an unsupported (100) nanosheet comprising 6 cationic layers of orthorhombic Pca21-ZrO2 (polarization axis c, 1×2 in-plane supercell, no surface passivation, 1 Zr replaced by Ca plus 1 O vacancy per 51 Å², substitution one cation layer below the outermost) was studied in one-shot HSE06 on r2SCAN+rVV10 orbitals and geometries (remark: not checked against measurements), where its dopant solution energy per Ca atom, rock-salt CaO consumed and monoclinic ZrO2 released equals 0.451 eV per Ca.